Computed values

formula & symmetry & method & remark & top zone-centre optical mode [cm-1] \\
\hline
trigonal Rh$_{3}$NiGa$_{2}$ & P$\bar{3}$m1 & MACE-MPA-0 (machine-learned potential) & without LO-TO splitting & 206 \\
orthorhombic W$_{3}$MoC$_{4}$ & Imm2 & PET-OMat-S (machine-learned potential) & without LO-TO splitting & 754 \\
monoclinic Y$_{3}$CoTe & P2$_{1}$/m & PBEsol & without LO-TO splitting & 209 \\
triclinic Au$_{3}$Ag$_{2}$In$_{2}$ & P$\bar{1}$ & PET-MAD-S 1.6 (machine-learned potential) & without LO-TO splitting & 132 \\
trigonal InMnVF$_{6}$ & P312 & PET-OMat-S (machine-learned potential) & without LO-TO splitting & 464 \\
trigonal Co$_{4}$Pd & P$\bar{3}$m1 & PET-OMat-S (machine-learned potential) & without LO-TO splitting & 289 \\
monoclinic Hf$_{3}$TiS$_{3}$Se$_{5}$ & Pm & rVV10 & without LO-TO splitting & 299 \\
BaCoF6 & R-3m & MACE-MPA-0 (machine-learned potential) & without LO-TO splitting & 482 \\
monoclinic FeCo$_{3}$Ni$_{2}$ & C2/m & MEAM (force field) & without LO-TO splitting & 311 \\
tetragonal RuNbO$_{4}$ & I4$_{1}$md & SevenNet-l3i5 (machine-learned potential) & without LO-TO splitting & 742 \\
trigonal Co$_{4}$PdNi & P3m1 & PET-OMat-S (machine-learned potential) & without LO-TO splitting & 281 \\
tetragonal BaCu$_{2}$P$_{2}$ & I4/mmm & PBEsol & without LO-TO splitting & 291 \\
orthorhombic W$_{3}$Mo$_{2}$Ni & Amm2 & PET-OMat-S (machine-learned potential) & without LO-TO splitting & 242 \\
MgFe2 & P63/mmc & EAM (force field) & without LO-TO splitting & 327 \\
tetragonal Rh$_{3}$CoGa$_{4}$ & P4/mmm & PBEsol & without LO-TO splitting & 251 \\
TiV2 & P63/mmc & PBEsol & without LO-TO splitting & 327 \\
Fe3Pt4Ni2 & C2/m & EAM (force field) & without LO-TO splitting & 251 \\
rhombohedral Ta$_{4}$Mo$_{3}$ & R3m & SevenNet-0 (machine-learned potential) & without LO-TO splitting & 161 \\
orthorhombic BeZn$_{2}$S$_{3}$ & Imm2 & PET-OMAD-S+D3(BJ) (machine-learned potential) & without LO-TO splitting & 569 \\
monoclinic WMo$_{10}$ & C2/m & EAM (force field) & without LO-TO splitting & 280 \\
tetragonal Pt$_{4}$NiAg & P4/mmm & PBEsol & without LO-TO splitting & 249 \\
Sn2Ge3SeTe4 & R3m & PET-OMAD-S (machine-learned potential) & without LO-TO splitting & 169 \\
orthorhombic Sc$_{2}$NiIn$_{2}$Sn$_{4}$ & Cmmm & PBEsol & without LO-TO splitting & 223 \\
PtPdSi2 & Pmc21 & PET-MAD-S 1.6 (machine-learned potential) & without LO-TO splitting & 389 \\
rhombohedral HfTaNb$_{2}$C$_{4}$ & R3m & PBEsol & without LO-TO splitting & 691 \\
rhombohedral Ta$_{3}$V$_{3}$Rh$_{2}$ & R32 & PBEsol & without LO-TO splitting & 337 \\
SrAu3 & R-3m & PBEsol & without LO-TO splitting & 142 \\
cubic Fr$_{2}$Se & Fm$\bar{3}$m & PET-MAD-S 1.6 (machine-learned potential) & without LO-TO splitting & 79 \\
CaAl2Te4 & P4/nbm & PET-OMat-S (machine-learned potential) & without LO-TO splitting & 356 \\
trigonal Sr$_{6}$Pt$_{2}$Pd & P$\bar{3}$1m & PBEsol & without LO-TO splitting & 144 \\
orthorhombic Al$_{2}$GeO$_{5}$ & Cmcm & MACE-MPA-0 (machine-learned potential) & without LO-TO splitting & 876 \\
tetragonal HfTi$_{2}$Zn$_{3}$ & P4/mmm & PBEsol & without LO-TO splitting & 247 \\